Calculated properties

diamond cubic Si, zinc–copper defect pair (Zn_{Si}–Cu_{i}), charge +1, spin 1, about C3v symmetry, nucleus: Si with 4 Si at 2.35 Å, 3.83 Å from the atom with the most spin, mean of 3 alike; DD-PBE0 on HSE06 geometries (remark: the ground state is unsure; probably depends on the cell's size); local spin population from Voronoi analysis: 0.029 electrons
4H-SiC, magnesium-on-silicon substitution (Mg_{Si}), 4H polytype, charge +1, spin 3/2, on the quasi-cubic site of Si, about C3v symmetry, nucleus: Si with 4 C at 1.86 to 1.90 Å, 1.86 Å from the atom with the most spin, mean of 6 alike; hybrid DFT (HSE06); local spin population from Voronoi analysis: 0.004 electrons; net s-electron spin within the atom's projector augmented-wave sphere: -0.003 electrons; PAW-sphere p spin population of the atom: -0.005 electrons; integrated d spin density inside the atomic PAW sphere: 0.009 electrons
monoclinic HfO2 (P21/c), Mn on Hf's site, charge -2, spin 5/2, about C1 symmetry, nucleus: Mn with 7 O at 2.09 to 2.44 Å, part of the defect and with the most spin; PBEsol on HSE06 geometries; local spin population from Voronoi analysis: 4.522 electrons
β-Si3N4 (P63/m), C on N's site next to interstitial O, charge +2, spin 1/2, on the N site with 3 Si at a mean 1.73 Å, about C1 symmetry, nucleus: Si with 4 N at 1.71 to 1.94 Å, 2.79 Å from the atom with the most spin; r2SCAN on HSE06 geometries; local spin population from Voronoi analysis: 0.026 electrons
α-quartz SiO2, interstitial fluorine atom (F_{i}), charge 0, spin 1/2, about C1 symmetry, nucleus: Si with 4 O at 1.61 to 1.62 Å, 6.52 Å from the atom with the most spin; r2SCAN on HSE06 geometries; local spin population from Voronoi analysis: 0.001 electrons